## orthorhombic Zr$_3$TiN$_2$ in Amm2
DFT-PBE results
atomic volume: 15.2 Å3/atom

## hexagonal close-packed Ni
DFT-PBE results
density of states N(E) averaged over approximately E$_F$ ± 0.2 eV: 2.068 states/eV per atom
mean magnitude of the group velocity on the Fermi surface: 2.070 10⁵ m/s
spin polarization near the Fermi level: -83.64 %
G$_{Hill}$: 77.69 GPa
Young's modulus E in the Hill approximation: 205.9 GPa
elastic stiffness c11: 325.2 GPa
observed: Ni (Fm-3m): Young's modulus 207 GPa; Ni (fcc, Fm-3m): shear modulus 75 GPa

## berlinite AlPO4 in P3121, +2% biaxial strain in the (0001) plane
DFT (LDA) results
remark: doubtful
directional harmonic mean hole mass ⟨1/m$_h$*⟩⁻¹: 3.702 m_e

## rhombohedral HfTi$_3$NbN$_5$ in R3m, biaxially strained by -0.5% in the (0001) plane
DFT (LDA) results
density of states N(E) averaged over approximately E$_F$ ± 0.2 eV: 0.393 states/eV per atom